Cl-terminated α-cristobalite SiO$_2$(101) (4.9 Cl nm⁻²), etch step (*O)3SiCl + Cl2(g) → (*O)2SiCl2 + *OCl (Cl2 breaking the Si-O back bond), periodic slab with a lateral area of 1.63 nm² by RPBE//r²SCAN+rVV10 (remark: not checked against measurements) => adsorption energy ΔE$_{ads}$ of the unreacted species (more negative = more strongly bound) 0.24 eV, ΔE (separated reactants → product) 3.12 eV, reaction energy ΔE at the best site identified (product minus isolated reactants) 3.21 eV